{"formula": "cubic ordered Sc0.25Al0.75N", "sg": "#215", "xc": "HSE06+BSE", "binding energy of the lowest zero-momentum exciton [eV]": 0.365, "n(589 nm) with excitonic effects": 2.372}
{"formula": "post-aragonite SrCO3", "sg": "Pmmn", "xc": "HSE06+BSE", "binding energy of the lowest zero-momentum exciton [eV]": 2.229, "lowest bright exciton energy [eV]": 5.917, "n(589 nm) with excitonic effects": 1.794, "measured": "SrCO3 (Pnma): refractive index 1.61 (at 589 nm)"}
{"formula": "SiO2", "sg": "P6222", "xc": "G0W0+BSE", "binding energy of the lowest zero-momentum exciton [eV]": 1.235, "n(589 nm) with excitonic effects": 1.531, "measured": "refractive index 1.54 (high (β) quartz, at 589 nm, mean index, high-temperature form); SiO2 (α-quartz, P3121): exciton binding energy 0.6 eV (single crystal, approximate, absorption edge minus first exciton peak)"}
{"formula": "rhombohedral LiAuBr2", "sg": "#166", "xc": "G0W0+BSE", "binding energy of the lowest zero-momentum exciton [eV]": 1.047, "n(589 nm) with excitonic effects": 1.979}
{"formula": "orthorhombic C3H3BrO2", "sg": "#36", "case": "under 2 GPa", "xc": "HSE06+BSE", "binding energy of the lowest zero-momentum exciton [eV]": 1.812, "lowest bright exciton energy [eV]": 3.228, "absorption edge at α = 10 μm⁻¹ [eV]": 3.092}
{"formula": "monoclinic XeC2O4F2", "sg": "#12", "case": "under 3 GPa", "xc": "HSE06+BSE", "binding energy of the lowest zero-momentum exciton [eV]": 3.380}
{"formula": "GeSe2", "sg": "I-42d", "case": "+2.4% biaxial strain in the (001) plane, other dimensions held", "xc": "G0W0+BSE", "binding energy of the lowest zero-momentum exciton [eV]": 0.268, "lowest bright exciton energy [eV]": 3.249, "n(589 nm) with excitonic effects": 2.637, "measured": "unstrained GeSe2 (phase not stated): refractive index 3.32 (at 589 nm, greatest principal value)"}
{"formula": "Nb2O5", "sg": "C2/m", "case": "+1.12% shear strain between [100] and [010]", "xc": "HSE06+BSE", "binding energy of the lowest zero-momentum exciton [eV]": 0.661, "lowest bright exciton energy [eV]": 3.602, "n(589 nm) with excitonic effects": 2.207, "measured": "unstrained Nb2O5 (B, C2/c): refractive index 2.64 (at 632.8 nm)"}
{"formula": "tetragonal K2MgBr2Cl2", "sg": "#139", "xc": "HSE06+BSE", "binding energy of the lowest zero-momentum exciton [eV]": 0.767, "lowest bright exciton energy [eV]": 4.918, "n(589 nm) with excitonic effects": 1.827}
{"formula": "Na2H4InO4Cl", "sg": "P4/nmm", "xc": "G0W0+BSE", "binding energy of the lowest zero-momentum exciton [eV]": 1.376, "lowest bright exciton energy [eV]": 5.120, "n(589 nm) with excitonic effects": 1.640}
{"formula": "trigonal MgNb2O6", "sg": "#162", "case": "constrained to the MgV2O6 lattice", "xc": "G0W0+BSE", "binding energy of the lowest zero-momentum exciton [eV]": 0.835, "lowest bright exciton energy [eV]": 4.184, "n(589 nm) with excitonic effects": 2.341}
{"formula": "C4H5BrN2O", "sg": "P-1", "case": "at 1 GPa", "xc": "HSE06+BSE", "binding energy of the lowest zero-momentum exciton [eV]": 1.262, "lowest bright exciton energy [eV]": 3.927, "n(589 nm) with excitonic effects": 1.899}
{"formula": "tetragonal CHN", "sg": "I4mm", "case": "at 4 GPa", "xc": "HSE06+BSE", "binding energy of the lowest zero-momentum exciton [eV]": 2.804, "lowest bright exciton energy [eV]": 6.004, "n(589 nm) with excitonic effects": 1.769}
{"formula": "orthorhombic ScNbO4", "sg": "#65", "case": "+0.8% uniaxial deformation along [100]", "xc": "G0W0+BSE", "binding energy of the lowest zero-momentum exciton [eV]": 0.578, "n(589 nm) with excitonic effects": 2.384}
{"formula": "CSe2", "sg": "P42/mnm", "case": "at 1 GPa", "xc": "HSE06+BSE", "binding energy of the lowest zero-momentum exciton [eV]": 1.256, "lowest bright exciton energy [eV]": 1.694}
{"formula": "β-BeO", "case": "-2% uniaxial deformation along [100]", "xc": "HSE06+BSE", "binding energy of the lowest zero-momentum exciton [eV]": 0.692, "lowest bright exciton energy [eV]": 8.574, "n(589 nm) with excitonic effects": 1.753, "measured": "unstrained BeO (P63mc): refractive index 1.724 (at 589 nm); unstrained BeO (wurtzite, P63mc): exciton binding energy 175 meV, or 0.175 eV"}